Computed values

[rVV10] Mg2Al2Se3Te2 [P-3m1] (remark: without LO-TO splitting): maximum zone-center phonon frequency (no LO-TO splitting) = 438 cm⁻¹
[r2SCAN meta-GGA] In3Al3PAs5 [R3], neutral P-on-Al antisite defect (P_Al) (site 2 of 3), 24-atom cell: calculated largest energy gap near the Fermi level = 0.349 eV, calculated E_LUMO − E_HOMO = 0.349 eV
[HISS] ScPdP (001) [Pnma], 7.4 Å film (remark: doubtful: it includes the strain energy of another functional's geometry): surface energy = 1.95 J m-2
[HSE06 hybrid DFT] Zr3ZnIn2 [P4/mmm], neutral vacancy on the Zn sublattice (V_Zn), 24-atom cell, from the pure elements (remark: doubtful: it includes the strain energy of another functional's geometry): ΔE_f = 2.25 eV
[DFT (PBEsol)] In2AlAs3 [C2], (100) surface, 18.9 Å film: ionization potential = 5.04 eV
[HSE06 hybrid DFT] CsH2N [P21/m]: minimum atomic pair distance r_min = 1.024 angstrom
[BEEF-vdW] Pb7SnS8 [P4/mmm], neutral S-on-Pb antisite defect (S_Pb) (site 4 of 4), 32-atom cell (remark: doubtful: the moment doesn't fit the electron count, so bands are partly filled on this k-mesh): total spin moment per cell = 1.891 Bohr magnetons, maximum site-projected spin moment = 0.839 Bohr magnetons
[HSEsol] Mo2SSe2Te [C2/m], isolated sheet, 1 layer: calculated bandgap energy = 1.98 eV
[DFT-LDA] Zr2Ni2P3 [P-1]: density of states within about 0.4 eV of the Fermi energy = 0.459 states/eV per atom
[DFT-LDA] InAl2P3 [Cc]: average electron effective mass = 0.33 m₀
[PET-OMat-S (machine-learned potential)] MoWFe4Pt6 [I4/mmm]: VRH shear modulus G = 101.8 GPa, E_VRH = 262.9 GPa, ω_max(Γ) of the simulation cell = 239.0 cm⁻¹, ΔE_mix vs. P4/mmm MoFe2Pt3 and P4/mmm WFe2Pt3 = -1.213 meV/atom, isotropic Poisson ratio (VRH) = 0.291, v_L (polycrystal) = 4.656 km/s
[HSE06 hybrid DFT] CuCrO2 [Cmcm], Pb-for-Cu substitution (Pb_Cu), 1 in 8 (remark: doubtful: it includes the strain energy of another functional's geometry): substitution energy E_sub = 2.30 eV
[PBEsol+DMFT] Fe3Al2Si [P-3m1], Ru-for-Fe substitution (Ru_Fe) (8-fold site), 1 in 27: maximum long-time d-shell magnetic moment in the paramagnetic phase = 0.377 Bohr magnetons, largest equal-time local magnetic moment of any d shell = 1.653 Bohr magnetons
[r²SCAN+SOC] LaZrGe [I4/mmm], neutral vacancy on the La sublattice (V_La), 30-atom cell, from the pure elements: ΔE_f = 2.63 eV
[PET-OMat-S (machine-learned potential)] BaCaCdSb2 [Cmc21] (remark: without LO-TO splitting): maximum zone-center phonon frequency (no LO-TO splitting) = 201 cm⁻¹
[rVV10] CrGaSe3 [P21/m], sheet, 2 layers: magnetic moment per atom = 0.60 μ_B/atom
[GFN1-xTB (tight binding)] WSi4C5 [R3m], neutral W self-interstitial (W_i), 40-atom cell: density of states within about 0.4 eV of the Fermi energy = 0.175 states/eV per atom
[HSE03] Sr2IrAuC [P4/mmm]: density of states within about 0.4 eV of the Fermi energy = 0.310 states/eV per atom
[r2SCAN meta-GGA] SrGa2Al (001) [Pnma], 5.7 Å film (remark: doubtful): work function Φ = 3.41 eV
[r²SCAN+rVV10] ScGe2Sb3Te8 [Cm], sheet, 1 layer: average nearest-neighbor distance = 2.917 angstrom, vertical distance between the top and bottom atoms = 10.84 angstrom, cell length a = 4.180 angstrom, b = 7.267 angstrom
[r2SCAN meta-GGA] Ti3TaSn2 (10-10) [P-3m1], 12.1 Å film: surface energy = 1.76 J m-2
[HSE06 hybrid DFT] Ti8Nb2C7N [P1], close pair (remark: doubtful: it includes the strain energy of another functional's geometry): defect pairing energy (negative when pairing is favourable) = 0.033 eV
[DFT (PBEsol)] In4As3PS4 [Cm]: ΔE_mix vs. P21/m InAsS and P21/m InPS = -0.788 meV/atom
[r2SCAN meta-GGA] ZrS2I2 [C2/m], neutral vacancy on the Zr sublattice (V_Zr), 30-atom cell: total spin moment per cell = 1.974 Bohr magnetons, maximum site-projected spin moment = 0.375 Bohr magnetons